First-principles data

compound & system & theory & remark & result \\
\hline
a-InGaZnO$_4$ (cooling rate 3 K/ps) & hydroxyl's O at interstitial H (charge +1) & r2SCAN with a full core hole & such values missed their lab check; a learned potential made the glass; some sites include a lasting rearrangement of the glass & O K-edge XAS center-of-mass shift vs. the same atom with no defect (avg. of the 4 sites with 1 O–In and 1 O–Ga bonds) 1.27 eV; per-atom defect-induced shift of the O K-edge centroid, averaged over the 3 O sites coordinated by 1 In, 1 Ga and 1 Zn 0.80 eV; O K-edge XAS center-of-mass shift vs. the same atom with no defect (avg. of the 3 sites with 1 O–In and 1 O–Zn bonds) 0.76 eV; O K-edge XAS center-of-mass shift vs. the same atom with no defect (avg. of the 4 sites with 1 O–In and 2 O–Zn bonds) 0.88 eV \\
amorphous mixed oxide of indium, gallium and zinc in the atomic proportions 4:1:1 & hydroxyl's O at interstitial H (charge +1) & r2SCAN with half a core hole & such values missed their lab check; a learned potential made the glass; some sites aren't minima in HSE06; some sites include a lasting rearrangement of the glass & average shift in the center of gravity of the O K-edge absorption spectrum relative to the same atom without the defect (30 sites) 1.46 eV; O K-edge absorption centroid shift relative to the same atom without the defect, minimum over 30 sites 1.05 eV; shift in the centre of gravity of the O K-edge absorption with respect to the same atom in the absence of the defect, maximum across 30 sites 1.80 eV; SD (1σ) of the shift in O K-edge XANES centroid energy over 30 sites 0.19 eV; shift of the O K-edge absorption centroid relative to the same atom without the defect, mean over the 4 sites bonded to 2 In 1.51 eV; O K-edge XAS center-of-mass shift vs. the same atom with no defect (avg. of the 4 sites with 2 O–In and 1 O–Ga bonds) 1.51 eV \\
amorphous Ga-Zn oxide (Ga:Zn = 1:2) & hydroxyl's O at interstitial H (charge +1) & r2SCAN with a full core hole & such values missed their lab check; a learned potential made the glass; most sites include a lasting rearrangement of the glass & average shift in the center of gravity of the O K-edge absorption spectrum relative to the same atom without the defect (27 sites) 0.83 eV; O K-edge absorption centroid shift relative to the same atom without the defect, minimum over 27 sites 0.29 eV; shift in the centre of gravity of the O K-edge absorption with respect to the same atom in the absence of the defect, maximum across 27 sites 1.20 eV; SD (1σ) of the shift in O K-edge XANES centroid energy over 27 sites 0.22 eV; O K-edge XAS center-of-mass shift vs. the same atom with no defect (avg. of the 7 sites with 1 O–Ga and 1 O–Zn bonds) 0.86 eV; O K-edge XAS center-of-mass shift vs. the same atom with no defect (avg. of the 6 sites with 1 O–Ga and 2 O–Zn bonds) 0.84 eV \\
non-crystalline In-Ga oxide of metal composition In:Ga = 1:2 & O atom (of those within 4 Å) whose 1s level changes most at an O vacancy (charge +2) & r2SCAN with a full core hole & such values missed their lab check; a learned potential made the glass; some sites include a lasting rearrangement of the glass & average shift in the center of gravity of the O K-edge absorption spectrum relative to the same atom without the defect (37 sites) -0.11 eV; O K-edge absorption centroid shift relative to the same atom without the defect, minimum over 37 sites -0.91 eV; shift in the centre of gravity of the O K-edge absorption with respect to the same atom in the absence of the defect, maximum across 37 sites 0.67 eV; SD (1σ) of the shift in O K-edge XANES centroid energy over 37 sites 0.33 eV; shift of the O K-edge absorption centroid relative to the same atom without the defect, mean over the 8 sites bonded to 3 Ga 0.03 eV; O K-edge XAS center-of-mass shift vs. the same atom with no defect (avg. of the 5 sites with 2 O–In and 1 O–Ga bonds) 0.04 eV \\
amorphous mixed oxide of indium, gallium and zinc in the atomic proportions 3:1:2 & O atom (of those within 4 Å) whose 1s level changes most at an O vacancy (charge +2) & r2SCAN with half a core hole & such values missed their lab check; a learned potential made the glass; some sites aren't minima in HSE06; some sites include a lasting rearrangement of the glass & shift of the O K-edge absorption centroid relative to the same atom without the defect, mean over the 3 sites bonded to 3 In -0.02 eV; per-atom defect-induced shift of the O K-edge centroid, averaged over the 3 O sites coordinated by 1 In, 1 Ga and 1 Zn -0.32 eV \\
amorphous mixed oxide of indium, gallium and zinc in the atomic proportions 1:1:2 & hydroxyl's O at interstitial H (charge +1) & r2SCAN with a full core hole & such values missed their lab check; a learned potential made the glass; some sites include a lasting rearrangement of the glass & average shift in the center of gravity of the O K-edge absorption spectrum relative to the same atom without the defect (34 sites) 0.88 eV; O K-edge absorption centroid shift relative to the same atom without the defect, minimum over 34 sites 0.33 eV; shift in the centre of gravity of the O K-edge absorption with respect to the same atom in the absence of the defect, maximum across 34 sites 1.32 eV; SD (1σ) of the shift in O K-edge XANES centroid energy over 34 sites 0.22 eV; O K-edge XAS center-of-mass shift vs. the same atom with no defect (avg. of the 4 sites with 1 O–Ga and 1 O–Zn bonds) 0.81 eV; O K-edge XAS center-of-mass shift vs. the same atom with no defect (avg. of the 7 sites with 2 O–In and 1 O–Zn bonds) 0.86 eV \\